First-principles data

Si (elemental silicon), point defect S_{Si}, uncharged defects, concentration 1×10^20 cm^-3 / HSE06 (partly with r²SCAN force constants) + T-matrix and Boltzmann transport (remark: the same calculation in r2SCAN missed its lab check; rough, as its electronic state depends on the k-points; the force constants are rough) / κL (300 K, defect mass perturbation only): 172 W/m·K / κL (300 K, defect IFC perturbation only): 61.7 W/m·K
alpha-aluminium oxide in R-3c, point defect Pt_{Al}, q = -3, Pt relaxed off-site, no electron–phonon scattering, defect density 1e20 cm⁻³, isotropic average / HSE06 (partly with r²SCAN force constants) + T-matrix and Boltzmann transport (remark: the same calculation in r2SCAN missed its lab check on dopants that give free carriers; the defect's scattering is probably a little low; may not be converged in the phonon mesh) / κL (300 K, defect IFC perturbation only): 23.3 W/m·K
AlSb in F-43m, vacancy on Sb's site, charge +1, no free-carrier scattering / r²SCAN + T-matrix and Boltzmann transport (remark: this method missed its lab check on dopants that give free carriers; the defect's scattering is probably a little low; a lower structure may have been missed; this charge state may not be the stable one) / phononic thermal conductivity at 300 K with 1 × 10¹⁷ defects per cubic centimeter: 62.2 W/m·K / κph (T = 300 K, n_def = 1 × 10¹⁸ cm⁻³): 57.2 W/m·K / phonon thermal conductivity at 300 K and a defect density of 1 × 10¹⁹ cm⁻³: 36.8 W/m·K / lattice thermal conductivity κL (300 K, 1e20 defects/cm³): 13.5 W/m·K
ZnInGaO4 (IGZO) in R3m, point defect Ba_{In}, ordered cell, q = -1, no phonon-electron scattering, isotropic average / PBEsol (partly with r²SCAN force constants) + T-matrix and Boltzmann transport (remark: the same calculation in r2SCAN missed its lab check on dopants that give free carriers; the defect's scattering is probably a little low; the real, disordered material conducts heat much less well) / phononic thermal conductivity at 300 K with 1 × 10¹⁷ defects per cubic centimeter: 22.7 W/m·K / κph (T = 300 K, n_def = 1 × 10¹⁸ cm⁻³): 22.5 W/m·K / phonon thermal conductivity at 300 K and a defect density of 1 × 10¹⁹ cm⁻³: 21.6 W/m·K / lattice thermal conductivity κL (300 K, 1e20 defects/cm³): 18.2 W/m·K / phonon heat conductivity for 1 × 10²¹ defects per cubic centimeter at 300 K: 10.6 W/m·K
zinc-blende BP in F-43m, interstitial Al, charge +2, 1 unpaired electron, no free-carrier scattering, 1e20 defects/cm³ / PBEsol (partly with r²SCAN force constants) + T-matrix and Boltzmann transport (remark: the same calculation in r2SCAN missed its lab check on dopants that give free carriers; leaves out scattering by the defect's spin or reorientation; from a small supercell, whose images affect the defect strongly; sensitive to a small gap between the defect's levels) / lattice thermal conductivity κL at 300 K with the defect modeled as a massless force-constant perturbation: 277 W/m·K
monoclinic gallia, point defect Cd_{Ga}, defect density 1e20 cm⁻³, oct. Ga site, defect charge -1, no ph-e scattering, b < c < a setting / HSE06 (partly with r²SCAN force constants) + T-matrix and Boltzmann transport (remark: the same calculation in r2SCAN missed its lab check on dopants that give free carriers; the defect's scattering is probably a little low) / lattice contribution to the thermal conductivity parallel to a at 300 K: 10.5 W/m·K / b-axis lattice thermal conductivity κ_lat at 300 K: 16.6 W/m·K / lattice thermal conductivity perpendicular to the ab plane at 300 K: 13.9 W/m·K
zinc-blende GeSi, point defect Cr_{Ge}, ordered cell, 1 × 10²⁰ defects per cm³, each with charge -1 and 3 unpaired electrons, no phonon scattering by free carriers / PBEsol (partly with r²SCAN force constants) + T-matrix and Boltzmann transport (remark: the same calculation in r2SCAN missed its lab check on dopants that give free carriers; leaves out scattering by the defect's spin or reorientation; rough, as its electronic state depends on the k-points; the real, disordered material conducts heat much less well) / phonon thermal conductivity kph at 300 K for a Casimir length of 20 nm: 6.89 W/m·K / phonon thermal conductivity kph at 300 K for a Casimir length of 100 nm: 12.9 W/m·K / phonon thermal conductivity kph at 300 K for a Casimir length of 1000 nm: 18.3 W/m·K
4H-carborundum, point defect K_{C}, polytype 4H, C h-site, defect charge +1, spin 2S = 2, no carrier-phonon scattering, orientational average / HSE06 (partly with r²SCAN force constants) + T-matrix and Boltzmann transport (remark: the same calculation in r2SCAN missed its lab check on dopants that give free carriers; the defect's scattering is probably a little low; leaves out scattering by the defect's spin or reorientation; from a small supercell, whose images affect the defect strongly) / phononic thermal conductivity at 300 K with 1 × 10¹⁷ defects per cubic centimeter: 467 W/m·K / κph (T = 300 K, n_def = 1 × 10¹⁸ cm⁻³): 440 W/m·K / phonon thermal conductivity at 300 K and a defect density of 1 × 10¹⁹ cm⁻³: 346 W/m·K / lattice thermal conductivity κL (300 K, 1e20 defects/cm³): 180 W/m·K
AlN (aluminium nitride), point defect Au_{Al}, charge state 0, 2 unpaired spins, defect concentration 1e20 cm⁻³, isotropic average / PBEsol (partly with r²SCAN force constants) + T-matrix and Boltzmann transport (remark: the same calculation in r2SCAN missed its lab check; leaves out scattering by the defect's spin or reorientation; rough, as its electronic state depends on the k-points; sensitive to a small gap between the defect's levels) / phonon thermal conductivity kph at 300 K for a Casimir length of 20 nm: 26.1 W/m·K / phonon thermal conductivity kph at 300 K for a Casimir length of 100 nm: 49.1 W/m·K / phonon thermal conductivity kph at 300 K for a Casimir length of 1000 nm: 66.3 W/m·K
MgO (magnesia), vanadium substituting for magnesium, defect conc. 1E20/cm3, q = +1, 2 unpaired e⁻, excl. free-carrier scattering / r²SCAN + T-matrix and Boltzmann transport (remark: this method missed its lab check on dopants that give free carriers; leaves out scattering by the defect's spin or reorientation) / κL (300 K, defect mass perturbation only): 47.7 W/m·K
wurtzite beryllia in P6_3mc, point defect La_{Be}, defect charge +1, conc. 1E20 cm-3, w/o free-carrier scattering, directional avg. / PBEsol (partly with r²SCAN force constants) + T-matrix and Boltzmann transport (remark: the same calculation in r2SCAN missed its lab check on dopants that give free carriers; the defect's scattering is probably a little low) / phonon thermal conductivity kph at 300 K for a Casimir length of 20 nm: 39.4 W/m·K / phonon thermal conductivity kph at 300 K for a Casimir length of 100 nm: 75.8 W/m·K / phonon thermal conductivity kph at 300 K for a Casimir length of 1000 nm: 103 W/m·K
baddeleyite-type hafnium dioxide, point defect Er_{Hf}, direction-averaged, defect charge -1, carrier-phonon scattering not included / r²SCAN + T-matrix and Boltzmann transport (remark: this method missed its lab check on dopants that give free carriers; the defect's scattering is probably a little low; the host's anharmonic force constants fit less well than usual) / phononic thermal conductivity at 300 K with 1 × 10¹⁷ defects per cubic centimeter: 13.0 W/m·K / κph (T = 300 K, n_def = 1 × 10¹⁸ cm⁻³): 13.0 W/m·K / phonon thermal conductivity at 300 K and a defect density of 1 × 10¹⁹ cm⁻³: 13.0 W/m·K / lattice thermal conductivity κL (300 K, 1e20 defects/cm³): 12.6 W/m·K / phonon heat conductivity for 1 × 10²¹ defects per cubic centimeter at 300 K: 10.3 W/m·K
BN (boron nitride) in F-43m, point defect Cl_{N}, uncharged / r²SCAN + T-matrix and Boltzmann transport (remark: this method missed its lab check) / phononic thermal conductivity at 300 K with 1 × 10¹⁷ defects per cubic centimeter: 812 W/m·K / κph (T = 300 K, n_def = 1 × 10¹⁸ cm⁻³): 790 W/m·K / phonon thermal conductivity at 300 K and a defect density of 1 × 10¹⁹ cm⁻³: 653 W/m·K / lattice thermal conductivity κL (300 K, 1e20 defects/cm³): 356 W/m·K / phonon heat conductivity for 1 × 10²¹ defects per cubic centimeter at 300 K: 150 W/m·K
ZnSe (zinc(II) selenide), point defect As_{Se}, 1E20 defects/cc, defect charge -1, free-carrier scattering off / r²SCAN + T-matrix and Boltzmann transport (remark: this method missed its lab check on dopants that give free carriers; the defect's scattering is probably a little low; the change in the bonds probably reaches beyond the atoms calculated) / phonon thermal conductivity kph at 300 K for a Casimir length of 20 nm: 3.99 W/m·K / phonon thermal conductivity kph at 300 K for a Casimir length of 100 nm: 8.00 W/m·K / phonon thermal conductivity kph at 300 K for a Casimir length of 1000 nm: 13.5 W/m·K
GaN (gallium(III) nitride), point defect Cr_{Ga}, 1×10^20 uncharged defects per cm³, each with 3 unpaired electrons / HSE06 (partly with r²SCAN force constants) + T-matrix and Boltzmann transport (remark: the same calculation in r2SCAN missed its lab check; leaves out scattering by the defect's spin or reorientation; from a small supercell, whose images affect the defect strongly; the force constants are rough) / κL (⊥ c, 300 K): 129 W/m·K / c-axis lattice thermal conductivity κL at 300 K: 141 W/m·K
c-indium sesquioxide, point defect Zn_{In}, C2 In site, neutral charge state, 1 unpaired electron / r²SCAN + T-matrix and Boltzmann transport (remark: this method missed its lab check; leaves out scattering by the defect's spin or reorientation; the change in the bonds probably reaches beyond the atoms calculated; sensitive to a small gap between the defect's levels) / phononic thermal conductivity at 300 K with 1 × 10¹⁷ defects per cubic centimeter: 13.4 W/m·K / κph (T = 300 K, n_def = 1 × 10¹⁸ cm⁻³): 13.4 W/m·K / phonon thermal conductivity at 300 K and a defect density of 1 × 10¹⁹ cm⁻³: 13.3 W/m·K / lattice thermal conductivity κL (300 K, 1e20 defects/cm³): 12.4 W/m·K / phonon heat conductivity for 1 × 10²¹ defects per cubic centimeter at 300 K: 8.72 W/m·K